LAK on r²SCAN geometries gives an O atom (bonded to 2 In, 1 Ga and 1 Zn at 1.97 to 2.20 Å) in amorphous In-Ga-Zn oxide (In:Ga:Zn = 3:2:1) (defect-free, quenched sample 2) (remark: such values missed their lab check; a learned potential made the glass; the sign means little, as η is near 1) a ¹⁷O quadrupole coupling C_Q (eQV_zz/h) of 1.63 MHz. r²SCAN with semicore states predicts that an O atom (bonded to 1 In, 1 Ga and 1 Zn at 1.92 to 2.08 Å) in amorphous multicomponent oxide with In, Ga and Zn cations in a mole ratio of 2:1:1 (pristine, quenched model 3) (remark: such values missed their lab check; a learned potential made the glass) has a ¹⁷O quadrupole coupling C_Q (eQV_zz/h) of 4.43 MHz. r2SCAN meta-GGA predicts that an O atom (bonded to 1 In and 3 Zn; 3.79 Å from the defect) at an O vacancy (charge +2; the missing O was bonded to 2 In and 2 Zn; nearest metals In at 1.6 Å, Zn at 2.8 Å, In at 2.8 Å, Zn at 3.2 Å and Zn at 3.2 Å) in a-In-Zn-O (cation ratio In:Zn = 1:3) (remark: such values missed their lab check; a learned potential made the glass; includes a lasting rearrangement of the glass) has a ¹⁷O quadrupole coupling C_Q (eQV_zz/h) of -1.67 MHz and an electric field gradient asymmetry parameter of 0.52. r2SCAN meta-GGA predicts that an O atom (bonded to 1 In, 2 Ga and 1 Zn; 2.91 Å from the defect) at an O vacancy (charge +2; the missing O was bonded to 2 In and 1 Ga; nearest metals Ga at 2.4 Å, In at 2.5 Å, In at 2.5 Å, Ga at 3.0 Å and Zn at 3.1 Å) in InGaZnO4 with an amorphous structure (remark: such values missed their lab check; a learned potential made the glass) has a ¹⁷O quadrupole coupling C_Q (eQV_zz/h) of 2.56 MHz and an electric field gradient asymmetry parameter of 0.81. r2SCAN meta-GGA predicts that an O atom (bonded to 3 In at 2.05 to 2.15 Å) in amorphous multicomponent oxide with In, Ga and Zn cations in a mole ratio of 4:1:1 (pristine, quenched model 2) (remark: such values missed their lab check; a learned potential made the glass) has a ¹⁷O quadrupole coupling C_Q (eQV_zz/h) of 5.10 MHz and an electric field gradient asymmetry parameter of 0.54. LAK on r²SCAN geometries predicts that an O atom (bonded to 3 Ga at 1.82 to 2.00 Å) in amorphous Ga2O3 (defect-free, quenched sample 4) (remark: such values missed their lab check; a learned potential made the glass) has a ¹⁷O quadrupole coupling C_Q (eQV_zz/h) of 3.69 MHz. r²SCAN with semicore states predicts that an O atom (bonded to 1 In and 2 Ga at 1.81 to 2.38 Å) in amorphous multicomponent oxide with In, Ga and Zn cations in a mole ratio of 1:1:2 (pristine, quenched model 2) (remark: such values missed their lab check; a learned potential made the glass) has a ¹⁷O quadrupole coupling C_Q (eQV_zz/h) of 4.56 MHz. r2SCAN meta-GGA gives an O atom (bonded to 2 Ga and 1 Zn; 3.88 Å from the defect) at interstitial H (charge +1; as a hydroxyl; nearest metals Ga at 2.4 Å, Ga at 2.5 Å, Zn at 2.8 Å, Zn at 2.9 Å and Zn at 3.3 Å) in a-Ga-Zn-O (cation ratio Ga:Zn = 2:1) (remark: such values missed their lab check; a learned potential made the glass; includes a lasting rearrangement of the glass) a ¹⁷O quadrupole coupling C_Q (eQV_zz/h) of 5.50 MHz and an electric field gradient asymmetry parameter of 0.43. r²SCAN with semicore states gives an O atom (bonded to 2 In and 1 Ga at 1.86 to 2.18 Å) in a-In-Ga-O (cation ratio In:Ga = 1:1) (pristine, quenched model 3) (remark: such values missed their lab check; a learned potential made the glass) a ¹⁷O quadrupole coupling C_Q (eQV_zz/h) of 6.01 MHz. LAK on r²SCAN geometries predicts that an O atom (bonded to 3 In and 1 Zn; 3.13 Å from the defect) at an O vacancy holding two H (charge +2; as one H on metal and a hydroxyl; the missing O was bonded to 2 In and 1 Ga; nearest metals In at 2.1 Å, In at 2.4 Å, Ga at 2.4 Å, Ga at 3.2 Å and Zn at 3.5 Å) in amorphous multicomponent oxide with In, Ga and Zn cations in a mole ratio of 3:1:2 (remark: such values missed their lab check; a learned potential made the glass) has a ¹⁷O quadrupole coupling C_Q (eQV_zz/h) of 3.30 MHz. r2SCAN meta-GGA predicts that an O atom (bonded to 1 In and 3 Zn; 3.91 Å from the defect) at an O vacancy (charge +2; the missing O was bonded to 4 Zn; nearest metals Zn at 2.0 Å, Zn at 2.4 Å, Zn at 2.4 Å, Zn at 2.5 Å and Zn at 3.2 Å) in amorphous In-Zn oxide (In:Zn = 1:5) (remark: such values missed their lab check; a learned potential made the glass; includes a lasting rearrangement of the glass) has a ¹⁷O quadrupole coupling C_Q (eQV_zz/h) of 2.38 MHz and an electric field gradient asymmetry parameter of 0.39. LAK on r²SCAN geometries predicts that an O atom (of a hydroxyl; neighbours Zn at 2.05 Å (which has 4 O), Zn at 2.06 Å (5 O), In at 2.18 Å (6 O); H at 0.999 Å; 1.0 Å from the defect) at interstitial H (charge -1; as a hydroxyl; nearest metals Zn at 2.4 Å, Zn at 2.5 Å, Zn at 2.5 Å, Ga at 2.7 Å and In at 2.8 Å) in amorphous multicomponent oxide with In, Ga and Zn cations in a mole ratio of 5:1:6 (remark: such values missed their lab check; a learned potential made the glass; it may ionize in a larger cell; metals trap two of the electrons, and in HSE06 such forms are almost never as stable as charge +1; includes a lasting rearrangement of the glass) has a ¹⁷O quadrupole coupling C_Q (eQV_zz/h) of 3.85 MHz and an electric field gradient asymmetry parameter of 0.82. r²SCAN with semicore states gives an O atom (bonded to 1 In, 1 Ga and 2 Zn at 1.93 to 2.22 Å) in amorphous multicomponent oxide with In, Ga and Zn cations in a mole ratio of 1:1:4 (pristine, quenched model 3) (remark: such values missed their lab check; a learned potential made the glass) a ¹⁷O quadrupole coupling C_Q (eQV_zz/h) of -3.14 MHz. HSE06 on r²SCAN geometries gives an O atom (bonded to 2 In and 1 Ga; 3.85 Å from the defect) at interstitial H (charge -1; as a hydroxyl; nearest metals In at 2.7 Å, In at 2.7 Å, In at 3.0 Å, In at 3.3 Å and In at 3.5 Å) in amorphous multicomponent oxide with In, Ga and Zn cations in a mole ratio of 3:1:1 (remark: such values missed their lab check; a learned potential made the glass; it may ionize in a larger cell; metals trap two of the electrons, and in HSE06 such forms are almost never as stable as charge +1) a ¹⁷O quadrupole coupling C_Q (eQV_zz/h) of 3.57 MHz. r2SCAN meta-GGA gives an O atom (bonded to 1 In, 2 Ga and 1 Zn; 2.60 Å from the defect) at interstitial H (charge -1; as H on metal; nearest metals Zn at 1.7 Å, Ga at 1.9 Å, Ga at 2.5 Å, Ga at 2.8 Å and Zn at 3.1 Å) in amorphous multicomponent oxide with In, Ga and Zn cations in a mole ratio of 1:2:1 (remark: such values missed their lab check; a learned potential made the glass; usually not the lowest form at this charge; includes a lasting rearrangement of the glass) a ¹⁷O quadrupole coupling C_Q (eQV_zz/h) of 1.30 MHz and an electric field gradient asymmetry parameter of 0.86. r2SCAN meta-GGA gives an O atom (bonded to 1 In, 1 Ga and 2 Zn at 1.94 to 2.19 Å) (the higher in coupling of 2 such) in amorphous In-Ga-Zn oxide (In:Ga:Zn = 1:3:2) (defect-free, quenched sample 3) (remark: such values missed their lab check; a learned potential made the glass) a ¹⁷O quadrupole coupling C_Q (eQV_zz/h) of 2.76 MHz and an electric field gradient asymmetry parameter of 0.89. HSE06 on r²SCAN geometries gives an O atom (bonded to 3 Ga at 1.81 to 2.01 Å) in a-Ga-Zn-O (cation ratio Ga:Zn = 5:1) (pristine, quenched model 1) (remark: such values missed their lab check; a learned potential made the glass) a ¹⁷O quadrupole coupling C_Q (eQV_zz/h) of 5.93 MHz. HSE06 on r²SCAN geometries gives an O atom (bonded to 3 Ga at 1.83 to 1.99 Å) in a-In-Ga-O (cation ratio In:Ga = 1:2) (pristine, quenched model 2) (remark: such values missed their lab check; a learned potential made the glass) a ¹⁷O quadrupole coupling C_Q (eQV_zz/h) of 5.50 MHz. HSE06 on r²SCAN geometries predicts that an O atom (bonded to 3 Ga; 3.00 Å from the defect) at interstitial H (charge +1; as a hydroxyl; nearest metals Ga at 2.4 Å, Ga at 2.5 Å, In at 2.7 Å, Ga at 2.8 Å and Ga at 3.0 Å) in a-In-Ga-O (cation ratio In:Ga = 1:5) (remark: such values missed their lab check; a learned potential made the glass) has a ¹⁷O quadrupole coupling C_Q (eQV_zz/h) of 5.52 MHz. r²SCAN with semicore states gives an O atom (bonded to 1 In, 1 Ga and 1 Zn at 1.83 to 2.13 Å) (the lower in coupling of 2 such) in amorphous multicomponent oxide with In, Ga and Zn cations in a mole ratio of 2:2:1 (pristine, quenched model 1) (remark: such values missed their lab check; a learned potential made the glass) a ¹⁷O quadrupole coupling C_Q (eQV_zz/h) of 5.32 MHz. HSE06 on r²SCAN geometries gives an O atom (bonded to 2 In and 1 Ga; 3.41 Å from the defect) at interstitial H (charge -1; as a hydroxyl; nearest metals In at 2.5 Å, In at 2.7 Å, In at 2.7 Å, In at 2.7 Å and In at 2.8 Å) in amorphous In-Ga oxide (In:Ga = 3:1) (remark: such values missed their lab check; a learned potential made the glass; it may ionize in a larger cell; metals trap two of the electrons, and in HSE06 such forms are almost never as stable as charge +1) a ¹⁷O quadrupole coupling C_Q (eQV_zz/h) of 4.72 MHz. LAK on r²SCAN geometries gives an O atom (bonded to 2 Ga and 2 Zn at 1.88 to 2.07 Å) in amorphous multicomponent oxide with In, Ga and Zn cations in a mole ratio of 1:4:1 (pristine, quenched model 2) (remark: such values missed their lab check; a learned potential made the glass) a ¹⁷O quadrupole coupling C_Q (eQV_zz/h) of -2.83 MHz. LAK on r²SCAN geometries gives an O atom (bonded to 2 In and 1 Ga at 1.92 to 2.14 Å) in amorphous multicomponent oxide with In, Ga and Zn cations in a mole ratio of 4:2:3 (pristine, quenched model 2) (remark: such values missed their lab check; a learned potential made the glass) a ¹⁷O quadrupole coupling C_Q (eQV_zz/h) of 6.00 MHz.